DFT results

Within RPBE, the fluorite CoSi₂ Σ11 (113)[11̄0] symmetric tilt boundary with Ti replacing Si (solute coverage 1.07 atoms/nm²) (remark: not checked against measurements) is found to have a segregation energy from the same sort of site in bulk CoSi₂ (negative if bound) at the most stable site of -0.51 eV.